DFT results

crystal & space group & case & functional & remark & result \\
\hline
Sc2Pt2In & P4/mbm & - & PBEsol & - & DOS near EF (about ±0.4 eV) 0.625 states/eV per atom \\
MgHf3N & Cmcm & point defect As_N, 16.7% As doping & SOGGA11 & - & DOS near EF (about ±0.4 eV) 0.549 states/eV per atom \\
HfCoNiIn (110) & F-43m & film thickness 8.7 Å & HSE06 & - & net magnetic moment μ 0.29 μB per atom \\
Sr3Zn3Al & P-1 & point defect V_Zn⁰ (next to 2 Zn), supercell size: 28 atoms & HISS & - & DOS near EF (about ±0.4 eV) 0.556 states/eV per atom \\
In4Ga3Te6Se & P-1 & point defect In_i⁰, supercell size: 28 atoms & PBEsol & - & DOS near EF (about ±0.4 eV) 0.418 states/eV per atom \\
TaPt8 (110) & I4/mmm & film thickness 5.9 Å & r2SCAN & - & work function 5.45 eV \\
VWTaC3 (11-20) & P3m1 & film thickness 9.2 Å & r2SCAN+SOC & - & work function 4.24 eV \\
Y2IrSi2 (010) & C2/m & film thickness 4.2 Å & PBEsol & - & work function 3.41 eV \\
ZrVS4 & Pc & - & HSE03 & doubtful & calculated bandgap energy 0.21 eV \\
GdAl2Si2 & P-3m1 & - & HSE06 & - & DOS near EF (about ±0.4 eV) 0.265 states/eV per atom; spin polarisation in the vicinity of the Fermi level 9.34 %; highest spin magnetic moment among all atomic sites 7.136 μ_B \\
Y2CoS2Te2O14 & P-1 & point defect Hf_Y, sublattice concentration 1/4 & r2SCAN+rVV10 & doubtful: it includes the strain energy of another functional's geometry & ΔE_sub 1.99 eV \\
Zr6IrBiSb & P-6 & - & PET-OMat-S (machine-learned potential) & - & E_form -0.57 eV/atom \\
potassium metaantimonate (KSbO3) & Fd-3m & point defect Ti_Sb, sublattice concentration 1/8 & TM & - & M_tot per cell 1 μ_B; highest spin magnetic moment among all atomic sites 0.115 μ_B \\
YNi4Sb2 & P42/mnm & point defect V_Y⁰, 28-atom cell, chemical potentials of the pure elements & HSE06 & doubtful: it includes the strain energy of another functional's geometry & E_f 3.11 eV \\
Sc10TaGe5 & Amm2 & middle pair & HSE06 & doubtful: it includes the strain energy of another functional's geometry & pair interaction energy E_int (negative values indicate attraction) 0.045 eV \\
Sc4Au3In (11-20) & R-3m & film thickness 4.8 Å & HSE06 & - & calculated bandgap energy 0.00 eV \\